{"formula": "LiBiOI2", "sg": "P4/nmm", "xc": "rev-vdW-DF2", "density [g cm⁻³]": 6.13, "energy relative to competing phases [meV per atom]": 51}
{"formula": "Sr3Zn3Sb4", "sg": "I-43d", "xc": "r²SCAN", "density [g cm⁻³]": 5.87, "energy relative to competing phases [meV per atom]": 68, "cohesive energy [eV/atom]": 2.75}